Within PBEsol, the (100) surface of BaRhPtIn2 [P4/nmm] (7.0 Å film) is found to have a work function Φ of 3.65 eV.
The (001) surface plane of Ag4Cu3 [No. 12] (d_slab = 7.5 Å) was studied in r2SCAN+D4, where its work function Φ equals 4.04 eV.
The (10-11) surface plane of Zr3O2 [No. 167] (d_slab = 13.8 Å) was studied in PBEsol, where its work function Φ equals 2.95 eV.
A (10-10)-oriented film of Sr2RhGa6 (ca. 10 Å thick, in the ordered crystal's own setting) was studied in r2SCAN, where its work function Φ equals 2.71 eV.
Within r2SCAN, the (110) surface plane of Fe8Co [No. 139] (d_slab = 11.9 Å) is found to have a work function Φ of 4.85 eV.
A (010) film of AuAg4Sn (about 9 Å thick (on the ordered crystal's own axes), with Ga for the outermost Sn) was studied in PBEsol, where its work function Φ equals 4.27 eV.
Within HSE06, a (100)-oriented film of SrMnSi (roughly 10 angstroms thick, using the ordered phase's crystallographic axes, outermost strontium atoms replaced by calcium) (remark: doubtful) is found to have a work function Φ of 3.34 eV.
As measured, Cu3Ge (Pmmn) has a work function of 4.47 eV (epitaxial film on sapphire, average value, Kelvin probe force microscopy). The (100) surface plane of copper germanide (Cu3Ge) [No. 139] (d_slab = 14.7 Å) was studied in HSE06, where its work function Φ equals 4.62 eV.
The (010) surface plane of ZrVS4 [No. 7] (d_slab = 12.0 Å) was studied in r2SCAN, where its work function Φ equals 5.47 eV.
Within mBEEF, a (001)-oriented film of Hf4VC5 (thickness ≈ 11 Å, indexed as {100} in the underlying cubic cell, B substituted for the outermost C) is found to have a work function Φ of 4.95 eV.
Within r2SCAN+SOC, the (100) surface of IrCuZnGa [I-4m2] (9.5 Å film) is found to have a work function Φ of 4.53 eV.
The (101) surface plane of LaTiSb2 [No. 129] (d_slab = 11.9 Å) was studied in r2SCAN, where its work function Φ equals 4.06 eV.
The (010) surface plane of Y3Co2Sn3 [No. 12] (d_slab = 6.5 Å) was studied in HSE12s, where its work function Φ equals 4.18 eV.
Within HSE06, the (110) surface plane of PtCuAl [No. 216] (d_slab = 10.2 Å) is found to have a work function Φ of 4.34 eV.
The (001) surface plane of V2RhPd2 [No. 139] (d_slab = 9.4 Å) was studied in r2SCAN, where its work function Φ equals 4.31 eV.
A sheet of Hf2VS4Te2 was studied in r2SCAN+D3(BJ), where its work function Φ equals 5.77 eV.
Within HSE06, the (10-10) surface of MnNi3Ga2 [P-3m1] (10.5 Å film) (remark: doubtful) is found to have a work function Φ of 4.71 eV.
The (110) surface plane of Ca2NiCuSn4 [No. 38] (d_slab = 7.8 Å) was studied in LDA, where its work function Φ equals 4.07 eV.
The (10-11) surface plane of Ca5Pb3 [No. 193] (d_slab = 5.2 Å) was studied in r2SCAN, where its work function Φ equals 2.98 eV.
Within r2SCAN+rVV10, the (110) surface plane of Ni3CuAl2 [No. 123] (d_slab = 4.1 Å) is found to have a work function Φ of 4.78 eV.
Within r2SCAN, the (11-20) surface plane of ordered MnAs0.5Sb0.5 [No. 187] (d_slab = 7.5 Å) is found to have a work function Φ of 4.61 eV.
The (010) surface plane of Au2GeBi2 [No. 2] (d_slab = 12.0 Å) was studied in HLE17, where its work function Φ equals 4.76 eV.
Within r2SCAN, the (110) surface plane of WIr2Al [No. 123] (d_slab = 4.0 Å) is found to have a work function Φ of 4.88 eV.
Within LDA, the (001) surface of NiCu3 [Pmmn] (4.3 Å film) is found to have a work function Φ of 5.20 eV.